DFT results

| Compound | Symmetry | Case | Functional | Remark | Result |
|---|---|---|---|---|---|
| tetragonal YPbPS | P4/mmm, No. 123 | - | DFT (PBE) | without LO-TO splitting | highest optical phonon frequency at Γ 197 cm-1 |
| L10 TiGa | - | pressure: 3 GPa | PW91 | - | density of states N(E) averaged over approximately E_F ± 0.2 eV 0.702 states/eV per atom; mean magnitude of the group velocity on the Fermi surface 4.234 10⁵ m/s |
| orthorhombic SiS2 | - | -2.25% [010] uniaxial strain | PBE+D3 | - | computed bandgap energy 2.5 eV |
| LiNbO2 | P63/mmc | +2% biaxial strain in the (0001) plane | DFT (LDA) | - | CBM effective mass 1.53 m_0 |